Calculated properties

We ran RPBE ΔSCF on r²SCAN+rVV10 geometries on an I atom (in ITi; bonded to Ti) of reacted TiI4 (split into ITi (on O and Ru) and 3 × I (on Ru)) on Ru(0001), with a quarter layer of O in hcp hollows (2×2) (coverage 0.99 per nm²) (remark: not checked against measurements; other products may be lower) and found that its core-level I 3d5/2 binding-energy shift (relative to I bonded to Ti in gaseous titanium tetraiodide, after adding the adsorbate-free surface's work function) is -1.95 eV.